Calculated properties

When the (11-20) facet of Sc4Ag2CuAl [R-3m, #166] (9.5 Å slab) is calculated with PBEsol, the density of states within about 0.2 eV of the Fermi level is 0.870 states/eV per atom.
When TiNb2 [I4/mmm] is calculated with optB88-vdW, the density of states within about 0.2 eV of the Fermi level is 1.829 states/eV per atom and the mean Fermi velocity is 3.082 10⁵ m/s.
When the (001) surface of V10Mo [C2/m] (11.2 Å film) is calculated with HISS, the density of states within about 0.2 eV of the Fermi level is 0.908 states/eV per atom.
When the (10-10) facet of AuNiBi2 [P-3m1, #164] (7.5 Å slab) is calculated with PBEsol, the density of states within about 0.2 eV of the Fermi level is 0.610 states/eV per atom.
When the (110) facet of NbPt2 [Immm, #71] (6.8 Å slab) is calculated with r2SCAN+SOC, the density of states within about 0.2 eV of the Fermi level is 0.580 states/eV per atom.
When SmAgPb [P63mc, #186] is calculated with HISS (remark: doubtful), the density of states within about 0.2 eV of the Fermi level is 0.488 states/eV per atom.
When the (010) facet of Ir7Rh3 [C2/m, #12] (7.6 Å slab) is calculated with PBEsol, the density of states within about 0.2 eV of the Fermi level is 1.549 states/eV per atom.
When the (100) surface of Sr2IrO3 [Immm] (3.6 Å film) is calculated with PBEsol, the density of states within about 0.2 eV of the Fermi level is 0.463 states/eV per atom.
We ran PBEsol on the (11-20) facet of LaRu [P63/mmc, #194] (7.3 Å slab) and found that its density of states within about 0.2 eV of the Fermi level is 0.728 states/eV per atom.
We ran PBEsol on Ti2Si [I4/mcm, #140] and found that its density of states within about 0.2 eV of the Fermi level is 0.508 states/eV per atom.
When a film with its surfaces parallel to the (100) planes of TiRhSi (~12 Å thick, outermost Ti replaced by Ta) is calculated with HSE06, the density of states within about 0.2 eV of the Fermi level is 0.402 states/eV per atom.
We ran HSE06 on Pd4Ni2Ge2Si [Amm2] and found that its density of states within about 0.2 eV of the Fermi level is 0.191 states/eV per atom.
When Sc4AsS3 [I4/mmm] is calculated with r2SCAN+D3(BJ)-ATM, the density of states within about 0.2 eV of the Fermi level is 0.464 states/eV per atom.
We ran HSE06 on the (001) surface of In4Bi [C2/m] (11.0 Å film) and found that its density of states within about 0.2 eV of the Fermi level is 0.499 states/eV per atom.
We ran PBEsol on a (10-10) film of RhIn2 (about 13 Å thick, with Al for the outermost In) and found that its density of states within about 0.2 eV of the Fermi level is 0.425 states/eV per atom.
We ran r2SCAN+SOC on the (110) facet of MgWRh2 [P4/mmm, #123] (4.0 Å slab) and found that its density of states within about 0.2 eV of the Fermi level is 0.792 states/eV per atom.
When the (001) facet of PdAu2Al6 [Immm, #71] (12.6 Å slab) is calculated with PBEsol, the density of states within about 0.2 eV of the Fermi level is 0.393 states/eV per atom.
When the (100) surface of Sr2InSn [P21/m] (18.7 Å film) is calculated with r²SCAN, the density of states within about 0.2 eV of the Fermi level is 0.507 states/eV per atom.
When NbNi [P4/mmm, #123] is calculated with PBEsol, the density of states within about 0.2 eV of the Fermi level is 0.900 states/eV per atom and the mean Fermi velocity is 4.505 10⁵ m/s.
We ran r2SCAN+SOC on the (010) facet of ZrMoGe [Pnma, #62] (3.5 Å slab) and found that its density of states within about 0.2 eV of the Fermi level is 0.539 states/eV per atom.
We ran HSE06 on the (100) facet of Ti2Ni [I4/mcm, #140] (11.9 Å slab) and found that its density of states within about 0.2 eV of the Fermi level is 0.990 states/eV per atom.
When the (100) facet of CaAg2Zn2 [I4/mmm, #139] (6.3 Å slab) is calculated with LDA, the density of states within about 0.2 eV of the Fermi level is 0.391 states/eV per atom.
When the (11-20) facet of Mg2NiSi [P63/mmc, #194] (10.2 Å slab) is calculated with HISS (remark: doubtful), the density of states within about 0.2 eV of the Fermi level is 0.190 states/eV per atom.
We ran HSE06 on the (110) surface of V2Ru2Ga [Cmcm] (8.9 Å film) and found that its density of states within about 0.2 eV of the Fermi level is 0.440 states/eV per atom.